Calculated properties

With r²SCAN on HSE06 geometries, we obtain for Mg on Hf's site next to N on O's site in monoclinic HfO2 (P21/c) (charge +2, spin 1/2, on the O site with 3 Hf at a mean 2.08 Å, about C1 symmetry, nucleus: Hf with 7 O at 2.04 to 2.25 Å, 3.06 Å from the atom with the most spin) (remark: the isotropic part lacks core polarization) a Hf-177 isotropic HFCC of 26.9 MHz and a ¹⁷⁷Hf anisotropic hyperfine parameter b (A∥ = a + 2b) of 3.13 MHz.